When the cubic intermetallic HfAuCuIn(110) surface (No. 216) (thickness t = 9.2 Å) is calculated with DFT-r2SCAN, the E_vac − E_F is 4.57 eV. When the (110) surface of MgAgSn (F-43m) (9.1 Å film) is calculated with MS-B86bl, the E_vac − E_F is 4.22 eV. When the (010) facet of orthorhombic Ti2WCo3Ge3 (titanium tungsten cobalt germanide) (No. 38) (thickness t = 5.2 Å) is calculated with DFT-r2SCAN (remark: doubtful), the E_vac − E_F is 3.88 eV. When the cubic Mg6Si2N(111) surface (No. 225) (thickness t = 14.6 Å) is calculated with DFT-HSE06, the E_vac − E_F is 3.95 eV. We ran r2SCAN+SOC on the cubic intermetallic SrLaAgIn(110) surface (No. 216) (thickness t = 5.5 Å) and found that its E_vac − E_F is 2.91 eV. When an atomically thin sheet of tetragonal RuS (ruthenium monosulfide) (No. 129) (4-layer stack) is calculated with r2SCAN+D3(BJ), the E_vac − E_F is 4.80 eV. When the (010) facet of orthorhombic Sc3FeC4 (scandium iron carbide) (No. 71) (thickness t = 10.8 Å) is calculated with DFT-r2SCAN, the E_vac − E_F is 4.05 eV. We ran DFT-r2SCAN on a film, in (100) orientation, of CeCu2Si2 (cerium copper silicide) (around 8 Å in thickness) and found that its E_vac − E_F is 3.90 eV. When the (10-11) facet of hexagonal Co5Ge3 (cobalt germanide) (No. 193) (thickness t = 5.6 Å) is calculated with DFT-r2SCAN, the E_vac − E_F is 4.44 eV. We ran DFT-PBEsol on the (11-20) surface of Co3Zn (R-3m) (6.3 Å film) and found that its E_vac − E_F is 4.41 eV. We ran rev-vdW-DF2 on the tetragonal intermetallic AuCu(001) surface (No. 141) (thickness t = 12.0 Å) and found that its E_vac − E_F is 5.17 eV. When a (100) film of TiPd (about 11 Å thick) is calculated with DFT-r2SCAN, the E_vac − E_F is 4.18 eV. We ran r2SCAN+SOC on the trigonal intermetallic LaScNi2Sn2(10-10) surface (No. 164) (thickness t = 7.6 Å) and found that its E_vac − E_F is 4.59 eV. We ran SOGGA on the (001) surface of LaIrIn4 (Pmma) (14.9 Å film) and found that its E_vac − E_F is 3.32 eV. When a film, in (10-10) orientation, of intermetallic CoAuSn4 (thickness ≈ 8 Å, indexed as {211} in the underlying cubic cell, Sb substituted for the outermost Sn) is calculated with DFT-PBEsol (remark: doubtful: a label or description may not fit the structure that was computed), the E_vac − E_F is 4.44 eV. We ran DFT-r2SCAN on an antimony-on-germanium substitution in a sheet of Ge2PtSe2Te2 (site fraction 1/10) (remark: doubtful) and found that its E_vac − E_F is 4.95 eV. We ran DFT-PBEsol on the tetragonal intermetallic Ru4Pt3(110) surface (No. 139) (thickness t = 9.5 Å) and found that its E_vac − E_F is 5.27 eV. We ran r2SCAN+SOC on the monoclinic intermetallic MoIr4Cu3Al4(100) surface (No. 5) (thickness t = 12.2 Å) and found that its E_vac − E_F is 4.74 eV. When the tetragonal Y5SbBi4(110) surface (No. 87) (thickness t = 13.9 Å) is calculated with WC, the E_vac − E_F is 4.01 eV. We ran DFT-PBEsol on the cubic intermetallic CaAuBi(110) surface (No. 216) (thickness t = 4.8 Å) and found that its E_vac − E_F is 3.19 eV. When the (100) surface of AuCu5 (Cmmm) (5.5 Å film) is calculated with rMS-RPBEl, the E_vac − E_F is 4.50 eV. We ran DFT-r2SCAN on the (100) facet of tetragonal YMn2Ge2 (yttrium manganese germanide) (No. 139) (thickness t = 5.8 Å) (remark: doubtful) and found that its E_vac − E_F is 4.13 eV. We ran SCAN+rVV10 on the tetragonal intermetallic Rh3Sn(100) surface (No. 139) (thickness t = 7.9 Å) and found that its E_vac − E_F is 4.80 eV. When the (100) facet of monoclinic Sc5SnTe5 (scandium tin telluride) (No. 12) (thickness t = 12.2 Å) is calculated with BEEF-vdW, the E_vac − E_F is 4.15 eV. When the (110) facet of monoclinic OsRuP4 (osmium ruthenium phosphide) (No. 10) (thickness t = 10.1 Å) is calculated with vdW-DF-cx, the E_vac − E_F is 4.98 eV. We ran HISS on the trigonal intermetallic Cr2Mn(0001) surface (No. 164) (thickness t = 12.2 Å) (remark: doubtful) and found that its E_vac − E_F is 4.24 eV. We ran DFT-PBEsol on the (11-20) facet of trigonal ZrTa3Al2C2 (zirconium tantalum aluminum carbide) (No. 156) (thickness t = 4.7 Å) and found that its E_vac − E_F is 3.77 eV. When a film, in (0001) orientation, of intermetallic CrPd3Cu3 (≈11-Å-thick layer with the outermost Cr substituted by Ti, indices in the ordered crystal's lattice basis) is calculated with DFT-r2SCAN, the E_vac − E_F is 4.78 eV. We ran DFT (LDA) on a (001) film of MgScNi (about 8 Å thick (on the ordered crystal's own axes), with Zn for the outermost Mg) and found that its E_vac − E_F is 3.80 eV. We ran HISS on the (100) facet of tetragonal V4N3 (vanadium nitride) (No. 139) (thickness t = 10.1 Å) and found that its E_vac − E_F is 3.26 eV. When a film, in (11-20) orientation, of intermetallic PdAuCuSn2 (≈9-Å-thick layer, indices in the ordered crystal's lattice basis) is calculated with DFT-r2SCAN, the E_vac − E_F is 4.55 eV. We ran DFT-r2SCAN on the hexagonal Zr3NbC2N2(11-20) surface (No. 187) (thickness t = 4.8 Å) and found that its E_vac − E_F is 3.47 eV.